Calculated properties

According to a collision-limit estimate on r2SCAN-D4//PBE0-D3(BJ), the gas-phase reaction MgI2 → MgI + I (remark: not checked against measurements) has a log10 of an upper bound on the high-pressure rate constant in s⁻¹ (200 °C) of -18.7, a log10 of an upper bound on the high-pressure rate constant in s⁻¹ (300 °C) of -12.6 and a log10 of an upper bound on the high-pressure rate constant in s⁻¹ (400 °C) of -8.3. According to ωB97X-D3(BJ), the gas-phase transition state leading from C6H5NH2 + Si(OCH3)(OSiH3)3 to CH3OH + Si(OSiH3)3(NHC6H5) (singlet path; second reactant: a molecular model of a methoxy group; surface modeled: silica) has a H-N distance (breaking bond) of 1.02 Å, a H-N Mayer bond order (breaking bond) of 0.89, a Si-O distance (breaking bond) of 2.22 Å, a Si-O Mayer bond order (breaking bond) of 0.23, a H-O distance (forming bond) of 2.02 Å and a H-O Mayer bond order (forming bond) of 0.04. According to LAK ΔSCF on r2SCAN geometries, a Zn atom (neighbours O at 1.92, 1.98 and 2.02 Å; H at 1.60 Å; nearest metal In at 2.85 Å; 1.6 Å from the defect) at interstitial H (charge -1; as H on metal; nearest metals Zn at 1.6 Å, In at 2.3 Å, In at 2.5 Å, Zn at 2.8 Å and In at 3.1 Å) in amorphous In-Zn-O with In:Zn = 1:2 (remark: not checked against measurements; a learned potential made the glass; the structure isn't a minimum in HSE06; usually not the lowest form at this charge; includes a lasting rearrangement of the glass; without the cell's charged background, about 0.2 eV higher per unit of positive charge) has a core-level Zn 2p binding-energy shift (relative to its element's mean in the defect-free film) of 0.22 eV. At the r2SCAN meta-GGA level, a missing gold atom on the P21/m AuAl(10-1) surface terminated by both aluminum and gold (ideal cut, lowest-energy termination, cell with β = 92°) (remark: not checked against measurements; a lower path may exist; this ideal face wouldn't be stable in equilibrium) shows a Vineyard attempt frequency (along [010]) of 110 THz and a magnitude of the saddle's imaginary frequency (along [010]) of 0.6 THz. At the PBE0-D3(BJ)//ωB97X-D3(BJ) level, gaseous Re(OH)4 (name: tetrahydroxorhenium) (remark: not checked against measurements; a ground state's spin is unsure) shows an adiabatic electron affinity of 1.56 eV and an anion vertical detachment energy of 2.07 eV. At the ωB97M-V//ωB97X-D3(BJ) level, the HfFCl + Cl⁻ channel of DEA to gaseous HfFCl2 (remark: not checked against measurements) shows a thermochemical threshold energy at 0 K of 1.50 eV. According to PBEsol on rescaled r2SCAN geometries, a self-supporting film (orientation (110), thickness 0.63 nm) of RuAl (Pm-3m, no. 221) (3 atomic layers, with 7.9 H atoms/nm² adsorbed in an ordered layer on the top face, 300 K, current along [001]) (remark: not checked against measurements; functionals differ widely on its moments) has a ballistic conductance per width (Fermi level shifted by -0.2 eV) of 8.89 G₀/nm, a ballistic conductance per width (Fermi level shifted by -0.1 eV) of 7.45 G₀/nm, a ballistic conductance per width (Fermi level shifted by +0.1 eV) of 9.20 G₀/nm and a ballistic conductance per width (Fermi level shifted by +0.2 eV) of 8.70 G₀/nm. According to r2SCAN+rVV10, a freestanding HfO2 membrane with (111) faces and 4 cation layers, derived from the polar oIII polymorph (Pca2_1) (polar axis c, with 1 × (OH⁻ added on the positive face and H⁺ added on the negative face) per 45 Å² cell) (remark: not checked against measurements) has a mean bond length in cation layer 1 (counted from the polarization's positive face) of 2.135 Å, a mean bond length in cation layer 2 (counted from the polarization's positive face) of 2.130 Å, a mean bond length in cation layer 3 (counted from the polarization's positive face) of 2.131 Å and a mean bond length in cation layer 4 (counted from the polarization's positive face) of 2.110 Å.